{"compound": "cesium tetrathiotungstate (Cs2WS4)", "space_group": "Pnma, #62", "method": "r²SCAN+rVV10 shifted to the HSE06 gap", "refractive index n (λ → ∞)": 2.16, "electronic dielectric constant": 4.65, "refractive index at 589 nm": 2.32, "birefringence in the long-wavelength limit": 0.012, "optical anisotropy Δn (589 nm)": 0.022, "Abbe value": 8.2}